Simulation summary

Formula & Case & Theory & Remark & Result \\
\hline
rutile TiO2 & (111) film strained 25% of the way to the lattice of RhO2, space group Imma, the ideal rutile cell's axes a ≤ b & GGA-PBEsol & the same calculation in r2SCAN+rVV10 missed its lab check; its symmetry isn't settled; r2SCAN+rVV10 missed a lab check of how strain shifts anatase's soft mode; undoped rutile TiO2 comes out much too soft & ω_soft (E ∥ a) 86 cm-1; ω_soft (E ∥ b) 86 cm-1; c-axis soft-mode frequency 68 cm-1; soft-mode fraction of the ionic dielectric constant along a 0.17; soft-mode share of the b-axis lattice permittivity 0.17; soft-mode share of the c-axis lattice permittivity 0.51 \\
gas-phase dissociation thiophene⁺ → C4H3S (SMILES [c]1ccsc1) + H⁺ & - & ωB97M-V//ωB97X-D3(BJ) & not checked against measurements & ΔE_diss(0 K) 9.71 eV \\
Si–O bond cleavage in Si(OH)3-OPO(OH)2 (phosphosilicate glass model cluster) via acidic hydrolysis with aqueous H3O⁺ & 3 additional explicit water molecules, 1 M etchant, associative mechanism & DLPNO-CCSD(T)/CBS//B3LYP-D4 plus ωB97M-V/SMD solvation & this method missed its lab check; the change with temperature is unreliable; probably too high, as the hydronium must stay beside the bond & common logarithm of the transition-state theory (TST) rate per bond per second in 1 molar etchant at 80 °C 1.3; common logarithm of the transition-state theory (TST) rate per bond per second in 1 molar etchant at 160 °C 1.2 \\
amorphous 3:1:2 indium-gallium-zinc oxide & O atom (bonded to 3 In; 3.08 Å from the defect) at an O vacancy holding two H (charge +2; as one H on metal and a hydroxyl; the missing O was bonded to 2 In and 1 Ga; nearest metals In at 2.1 Å, In at 2.4 Å, Ga at 2.4 Å, Ga at 3.2 Å and Zn at 3.5 Å) & r²SCAN & not checked against measurements; a learned potential made the glass; without the cell's charged background, about 0.2 eV higher per unit of positive charge; with the core hole its sign may differ & O 1s BE shift (initial state only) vs. mean O BE of the defect-free film -0.30 eV; initial-state O 1s core-level shift (CLS) from the same atom's binding energy in the pristine structure 0.17 eV \\
F-terminated amorphous Al2O3 (7.2 F nm⁻²) & surface Al atom (bonded to F and 3 O, and to N of the adsorbate; 1.6 Å below the adsorbate-free surface's top heavy atom) beside intact adsorbed SiH(NMe2)3, at a coverage of 0.90/nm² & r2SCAN+rVV10 & one small patch, and a learned potential made the glass; the surface is metastable, as it has a lower form & r(Al-F) 1.83 Å; minimum Al–O bond length 1.83 Å; d_max(Al–O) 1.94 Å; Al–N bond length to the adsorbate 2.02 Å \\
N dangling bond (backed by two Si and one Ga) with added H near the interface of Si3N4 on the polar faces of GaN & interface 1, GaN (0001) (Ga face)/amorphous Si3N4, d = 1.4 Å into the Si3N4 & r²SCAN & one site in one model; shallow levels aren't counted; a lower structure may be missing & thermodynamically stable charge state for all Fermi levels in the GaN gap 0.00 e \\
O vacancy in the vicinity of the a-InGaZnO4/a-SiO2 interface (model no. 2) & 3-coordinated site (all Ga) in amorphous InGaZnO4, 4.2 Å away from interface 1 & TASK & one site in one model; a metastable level in HSE06; the same calculation in HSE06 missed its lab check & (+1/0) charge transition level above the VBM of amorphous InGaZnO4 1.37 eV \\
gas-phase dissociative electron attachment e⁻ + InCl(OtBu) → In(OtBu)⁻ + Cl & - & r2SCAN-D4//ωB97X-D3(BJ) & not checked against measurements & thermodynamic energy threshold E_thr at 0 K 1.97 eV \\